{"formula": "InGaZnO4 in the amorphous phase", "case": "O atom (bonded to 1 In, 1 Ga and 2 Zn; to 1 In, 1 Ga and 1 Zn without the defect; 2.59 Å from the defect) at an O vacancy holding two H (charge 0; as two H on metals; the missing O was bonded to 2 Ga and 1 Zn; nearest metals Ga at 1.9 Å, Zn at 2.1 Å, Ga at 2.5 Å, Ga at 3.1 Å and Zn at 3.4 Å)", "xc": "HSE06 on r2SCAN geometries", "remark": "such values missed their lab check; a learned potential made the glass", "quadrupole coupling C_Q of ¹⁷O [MHz]": 3.95}